{"compound": "Fe2RuSi", "space_group": "F-43m", "method": "hybrid DFT (HSE06)", "theoretical Eg [eV]": 0.0}
{"compound": "Cu4Mo5O17", "space_group": "P-1", "method": "DFT (r2SCAN)", "mean Bader basin volume V_Bader of Cu [Å3]": 11.6, "mean Bader basin volume V_Bader of Mo [Å3]": 9.3, "mean Bader basin volume V_Bader of O [Å3]": 12.9}
{"compound": "CaIn2Bi", "space_group": "I-4m2", "method": "r²SCAN+rVV10", "electron occupation of the 5s subshell per indium atom": 1.5, "occupied In 5s band center relative to the Fermi level [eV]": -4.78, "electron occupation of the 5p subshell per indium atom": 2.0, "occupied In 5p band center relative to the Fermi level [eV]": -2.78, "electron occupation of the 6s subshell per bismuth atom": 1.8, "occupied Bi 6s band center relative to the Fermi level [eV]": -10.72}
{"compound": "Zr3Au2In", "space_group": "P4/mmm", "method": "DFT (r2SCAN)", "K [GPa]": 115}